{"formula": "fcc platinum(110) with a cubic hafnium oxide (110) (distorted by relaxation) overlayer, which rearranged", "xc": "r2SCAN+rVV10", "remark": "an idealized interface; this method failed its lab check", "inverse interface capacitance with frozen ions [m²/F]": 0.9, "added equivalent oxide thickness with frozen ions [Å]": 0.3}
{"formula": "hexagonal tungsten carbide (112̄0) with a trigonal silica(101̄0) overlayer", "xc": "r2SCAN+rVV10", "remark": "an idealized interface; this method failed its lab check", "inverse interface capacitance with frozen ions [m²/F]": -2.4, "added equivalent oxide thickness with frozen ions [Å]": -0.8}
{"formula": "fcc aluminum(111) with a ferroelectric orthorhombic zirconia(210) overlayer", "xc": "r2SCAN+rVV10", "remark": "an idealized interface; this method failed its lab check", "inverse interface capacitance with frozen ions [m²/F]": 0.4, "added equivalent oxide thickness with frozen ions [Å]": 0.1}
{"formula": "fluorite-type nickel disilicide (110) with a cubic lanthanum hafnate (110) overlayer", "xc": "r2SCAN+rVV10", "remark": "an idealized interface; this method failed its lab check", "inverse interface capacitance with frozen ions [m²/F]": 5.1, "added equivalent oxide thickness with frozen ions [Å]": 1.7}